DFT results

| Crystal | Space group | System | Theory | Result |
|---|---|---|---|---|
| ordered GaAs₀.₇₅Sb₀.₂₅ | Pmm2 | As-site Se (site 1 of 2), 1-in-12 replacement | PBEsol+D3(BJ) | calculated energy of the lowest unoccupied state relative to the highest occupied state 0.000 eV |
| TaSi4C5 | P3m1 | Ga substituting for Ta, 1 in 4 | r2SCAN-L | electronic density of states near the Fermi level (within about 0.4 eV) 0.085 states/eV per atom |